Calculated properties

| Compound | System | Functional | Remark | Activation barrier from the adsorbed reactant [eV] | Reverse activation barrier from the separately adsorbed products [eV] | Energy of the transition state relative to the gas-phase reactant [eV] | Energy of the transition state less that on the clean surface, both relative to the gas [eV] |
|---|---|---|---|---|---|---|---|
| CH₃OH* → CH₃* + OH* on CO-precovered Ru(0001) (5.9 CO/nm²) | slab cell with a surface area of 1.02 nm² | r2SCAN+rVV10//rev-vdW-DF2 | the same calculation in rev-vdW-DF2 missed its lab check on clean surfaces' barriers | 1.94 | 2.84 | 0.72 | -0.19 |